Calculated properties

reaction Ta(CH3O)N* + H* → TaN* + CH3OH* on N-terminated ε-TaN(10-11) by rev-vdW-DF2 (remark: a much lower path may exist) → Ta-O distance in the transition state (breaking bond) 2.30 Å, O-H distance in the transition state (forming bond) 1.15 Å, magnitude of the transition state's imaginary frequency (rigid slab) 1058 cm-1, net Bader charge on the adsorbate in the transition state -0.51 e, zero-point correction to the forward barrier -0.01 eV